DFT results

r2SCAN+rVV10//rev-vdW-DF2 gives Ir(CH₂CHCH₂)(CH₂CCH₂) adsorbate on the Si-terminated (011) surface of IrSi (axis setting b < a < c) precovered with 15.3 Si atoms per nm² (simulation cell of 1.57 nm² in the surface plane) (remark: the same calculation in rev-vdW-DF2 missed its lab check on clean surfaces; the surface itself rearranges; the layer is metastable; it binds differently on the clean surface) an adsorption energy difference from the bare surface (positive if weaker) of -0.54 eV.
rev-vdW-DF2 gives the reaction Si2H6* → SiH3SiH2* + H* on Si-terminated C54-TiSi2(111) precovered with 1.7 C6H6 per nm² (1.82 nm² cell) (remark: not checked against measurements; an adsorbed state may be short-lived; it may split as it lands) a ΔrE for separately adsorbed species of -0.25 eV.
r2SCAN ΔSCF on r2SCAN+rVV10 geometries predicts that a surface Zn atom (bonded to H and 3 O; 1.0 Å below the adsorbate-free surface's top heavy atom) beside reacted SiH4 (split into SiH3 (on O) and H (on Zn)) on hydroxylated (0001) surface of wurtzite ZnO with 5.6 bridging OH groups per nm² (surface concentration Γ = 0.92 nm⁻²) (remark: its lab check passed, but had no case like this; the slab has an unscreened polarization field; other products may be lower) has a Zn 2p3/2 core-level shift from the substrate line (final-state part only) of -0.15 eV.
HISS gives amorphous indium gallium zinc oxide (In:Ga:Zn = 5:1:6 in atomic ratio) with interstitial oxygen (average over sites) (remark: a learned potential made the glass; not checked against measurements; it may sooner change its charge at some sites; a lower hop is often missed) a lowest single-hop barrier (charge -2, the spare oxide ion moves on) of 0.82 eV.
DD-PBE0 on HSE06 geometries gives Pt on Ga's site in zinc-blende GaP in F-43m (charge +1, spin 1, about Cs symmetry, nucleus: Ga with 4 P at 2.35 to 2.38 Å, 3.9 Å from the atom with the most spin) (remark: the ground state is unsure; the isotropic part lacks core polarization) a gallium-69 contact hyperfine constant of 33.9 MHz and an anisotropic part (A∥ − a_iso)/2 of the ⁶⁹Ga hyperfine interaction of 3.81 MHz.
DD-RSH-CAM gives W on Mg's site in MgAl2O4 spinel in Fd-3m (remark: a further charge may be stable) a maximum stable charge state of 4 e and a q_min (lowest stable charge state) of -2 e.
HSE06 predicts that Cu on B's site in cubic BAs in F-43m (net spin 1 μB at charge -1 and 0 μB at charge -2) (remark: from an extrapolated curve; such barriers missed their lab check, and real ones can be far lower) has a hole capture barrier Eb (classical, CCD, initial charge state q = -2) of 1.82 eV.
rev-vdW-DF2 gives AlCl adlayer on the Al-terminated NiAl (100) facet (simulation cell of 1.0 nm² in the surface plane) (remark: not checked against measurements) a coverage-averaged adsorption energy at 8.0/nm², per adsorbate, negative when stable of -2.18 eV, a coverage-averaged adsorption energy at 9.0/nm², per adsorbate, negative when stable of -2.11 eV and a coverage-averaged adsorption energy at 10.0/nm², per adsorbate, negative when stable of -1.96 eV.
RPBE//r2SCAN+rVV10 predicts that the reaction GeCl4(g) → GeCl3* + Cl* (dissociative adsorption) at neighbouring atoms of two dimers in one row (bare Si and bare Si) on H-terminated Si(001)-(2×1) except at the reaction site (2.36 nm² slab cell) (remark: not checked against measurements) has a reactant adsorption energy (negative if bound) of 0.22 eV and an E_rxn (product vs. separated reactants) of -2.43 eV.
HSE06 on r2SCAN geometries predicts that an O atom (bonded to 1 In and 2 Ga; 3.98 Å from the defect) at an O vacancy holding one H (charge -1; as H on metal; the missing O was bonded to 1 In and 2 Ga; nearest metals Ga at 1.3 Å, Ga at 2.0 Å, In at 2.2 Å, Ga at 3.5 Å and Ga at 3.6 Å) in amorphous oxide of In and Ga in the atomic ratio 1:5 (remark: such values missed their lab check; a learned potential made the glass; metals trap two of the electrons, and in HSE06 such forms are almost never as stable as charge +1) has a ¹⁷O C_Q of 5.35 MHz.
LAK ΔSCF on r2SCAN geometries predicts that a Ga atom (neighbours O at 1.81, 1.84 and 1.85 Å; H at 1.69 Å; nearest metal Zn at 2.87 Å; 1.69 Å from the defect) at an O vacancy with one H 3.4 Å away (charge -1; as H on metal; the missing O was bonded to 1 Ga and 3 Zn; the metals nearest to the vacant site are Zn at 1.5 Å, Ga at 1.6 Å, Zn at 2.8 Å, Zn at 3.3 Å and Zn at 3.4 Å) in a-InGaZnO (In:Ga:Zn = 1:1:2) (remark: not checked against measurements; a learned potential made the glass; metals trap two of the electrons, and in HSE06 such forms are almost never as stable as charge +1; without the cell's charged background, about 0.2 eV higher per unit of positive charge) has a Ga 2p core-level binding energy shift relative to the Ga average in the defect-free film of 0.39 eV.
DD-PBE0 on HSE06 geometries predicts that a gallium-vacancy complex in Ge (germanium) (at the measured lattice, charge 0, spin 1/2, about Cs symmetry, nucleus: Ge with 4 Ge at 2.45 to 2.48 Å, 2.48 Å from the atom with the most spin, mean of 2 alike) (remark: sensitive to the k-mesh; rough, as it's sensitive to the k-mesh; the isotropic part lacks core polarization) has an a_iso(⁷³Ge) of -8.02 MHz and an anisotropic ⁷³Ge hyperfine coupling constant b (A∥ = a + 2b) of -2.14 MHz.
harmonic transition-state theory on RPBE//rev-vdW-DF2 predicts that the reaction CH* → C* + H* on Si-terminated tetragonal WSi2(112) precovered with 4.8 Cl per nm² (1.24 nm² cell) (remark: the surface itself rearranges) has a log10 k_fwd (s⁻¹) at 200 °C of -5.3, a log10 k_fwd (s⁻¹) at 300 °C of -2.0, a log10 k_fwd (s⁻¹) at 400 °C of 0.3 and a log10 of the reverse rate constant in s⁻¹ at 300 °C, per site at unit coverages of 8.1.
RPBE predicts that Co in P63/mmc (under a constant hydrostatic pressure of 4 GPa, in shear on (0001) along [1-100], other stresses relaxed, stress and strain counted from the hydrostatic state) (remark: not checked against measurements) has an ideal shear strength (first maximum of the true stress) of 6.01 GPa and an engineering shear strain γ at the ideal shear strength of 8.8 %.
HSE06 predicts that a copper-on-lanthanum substitution in hexagonal lanthanum sesquioxide in P3̄m1 (charge +2, spin 1, about C1 symmetry, nucleus: La with 7 O at 2.29 to 2.69 Å, 2.67 Å from the atom with the most spin) (remark: a lower, rearranged state exists) has an integrated spin magnetization in the atom's Voronoi volume of 0.014 electrons, a s-orbital spin population in the atom's PAW sphere of 0.001 electrons, a local p-channel spin population (PAW-sphere projection) of 0.012 electrons, a d-projected spin magnetization within the atom's PAW sphere of -0.003 electrons and a f component of the site's PAW-sphere spin magnetisation of 0.003 electrons.
BEEF-vdW on rescaled rev-vdW-DF2 geometries predicts that P-for-Ti substitution at one site 0.2 Å below the TiN(100) surface (optimized geometry has P off its nominal site) (remark: the same calculation in rev-vdW-DF2 missed its lab check on pure metals) has a substitution energy of P for Ti (P referenced to gas-phase PH₃ minus 3/2 H₂, Ti to solid Ti) of 3.43 eV and a segregation energy relative to the equivalent site 4.2 Å below the surface (negative if this site is favored) of -2.19 eV.
r2SCAN gives an O atom (bonded to 2 In and 1 Ga; 3.30 Å from the defect) (the lower in coupling of 2 such) at an O vacancy (charge 0; the missing O was bonded to 2 In and 1 Ga; nearest metals In at 1.5 Å, Ga at 1.7 Å, Zn at 2.5 Å, In at 2.7 Å and Ga at 3.0 Å) in amorphous InGaZnO₄ with a low mass density of 4.75 g cm⁻³ (remark: such values missed their lab check; a learned potential made the glass; includes a lasting rearrangement of the glass) a ¹⁷O C_Q of 4.35 MHz and a quadrupolar asymmetry of 0.30.
HSE06-D3(BJ)//r2SCAN+rVV10 predicts that the reaction O-W(NtBu)2(NMe2)* + H → O-W(NtBu)2(NMeCH2)* + H2 (hydrogen abstraction by a radical; following O-H* + W(NtBu)2(NMe2)2 → O-W(NtBu)2(NMe2)* + HNMe2; the grafted W is bonded to one O of the surface) on OH-terminated α-cristobalite SiO₂(101) with 4.9 OH nm⁻² as single silanols (periodic cell with a 1.63 nm² cross section) has a position of the reacted slab's lowest empty electronic state relative to E_vac after release of any product gas of -2.09 eV.
rev-vdW-DF2 predicts that the reaction hfac* → CF3CCHC(CF3)O* + O* on Al/Cu-terminated θ-CuAl2(101) (hfac: hexafluoroacetylacetonate) (remark: not checked against measurements; the surface itself rearranges) has a ΔrE for separately adsorbed species of -1.40 eV.
PBEsol predicts that a single Ir atom adsorbed on clean InP(110) (including reactive configurations with the surface) (remark: the same calculation in r2SCAN+rVV10 missed its lab check; it reacts with the surface, and a lower structure may well be missing) has an Eb = E_slab + E_atom − E_slab+atom of 7.30 eV.
r2SCAN on HSE06 geometries gives La on Hf's site next to N on O's site in monoclinic HfO2 in P21/c (charge -1, spin 1/2, on the O site with 4 Hf at a mean 2.20 Å, about C1 symmetry, nucleus: O with 4 Hf at 2.11 to 2.32 Å, 2.58 Å from the atom with the most spin) (remark: this charge is never the stable one) a ¹⁷O CQ of -0.85 MHz and an integrated spin magnetization in the atom's Voronoi volume of 0.035 electrons.
HSE06 gives a manganese-on-titanium substitution in tetragonal strontium titanium trioxide in I4/mcm (charge -1, spin 2, about C1 symmetry, nucleus: O with 1 Ti at 1.83 Å, 1 Mn at 2.09 Å and 4 Sr at 2.65 to 2.82 Å, 2.09 Å from the atom with the most spin, mean of 2 alike) (remark: some of the distortion may be the host's own) a ¹⁷O principal hyperfine coupling constant (smallest in magnitude) of -14.4 MHz, a principal component of A(¹⁷O) with the second-largest magnitude of -14.5 MHz, a ¹⁷O A-tensor eigenvalue of largest magnitude of -19.9 MHz and a core-polarisation term of the isotropic ¹⁷O HFCC of 1.45 MHz.
PBEsol on r2SCAN geometries gives zirconium diffusion via vacancies in Ta₂N (tantalum heminitride) in P3̄1m (substitutional on the Ta site, paired with a Ta vacancy, chemical potentials limited by the elemental phases or spontaneous vacancy formation, competing compounds neglected) (remark: the same calculation in r2SCAN missed its lab check; diffusion in real samples may be far faster) an activation energy of diffusion with equilibrium vacancies, Ta-rich of 6.40 eV and an activation energy of diffusion with equilibrium vacancies, N-rich of 4.81 eV.
PBE0-D3(BJ)/SMD//B3LYP-D4 with no outer waters gives the aqueous conversion of [Ti(NH2OH)(H2O)5]³⁺ (octahedral, doublet, ligand bound by 1 O on N, protonated at amine N) to [Ti(NH2OH)(H2O)6]³⁺ (capped trigonal prismatic, doublet, ligand bound by 1 O on N, protonated at amine N) (balanced by liquid water; ligand, in any protonation state: hydroxylamine) (remark: not checked against measurements) a ΔG° at 25 °C of 26.7 kJ mol⁻¹.